Within rev-vdW-DF2, an ordered monolayer of the phosphonic acid C6H7O3P (R-PO(OH)2 → RPO3H* + H*, R = phenyl, H* on a surface anion) on β-Ga2O3, clean (010) surface (2.91 molecules per nm², 2 per cell) (remark: protons moved, so the layer isn't quite the equation's product; includes a rearrangement of the surface) is found to have a mean number of surface anchoring bonds of 2.5 per molecule and a mean molecule–substrate oxygen–gallium bond distance of 1.99 Å. An ordered monolayer of the sulfonic acid C6H6O3S (R-SO3H → RSO3* + ½ H2, R = phenyl) on bare (110)-oriented tantalum surface (3.72 molecules per nm², 2 per cell) was studied in rev-vdW-DF2 (remark: a ring has leant over, and binds through its carbons), where its mean number of surface anchoring bonds equals 7 per molecule, its mean molecule–substrate oxygen–tantalum bond distance equals 2.19 Å and its mean molecule–substrate carbon–tantalum bond distance equals 2.39 Å.